At the r²SCAN+rVV10 level, a shorted capacitor of wurtzite Ga0.67Sc0.33N (0001) between Si-ended NiSi2(111) electrodes (8 cation planes thick, ordered alloy with zigzag chains of the rarer cation, fluorite-type NiSi2 strained to fit the film, abrupt single-domain model) (remark: not checked against measurements) shows a lower principal strain of the electrode to fit the film (positive if tensile) of -1.4 % and a higher principal strain of the electrode to fit the film (positive if tensile) of -1.3 %.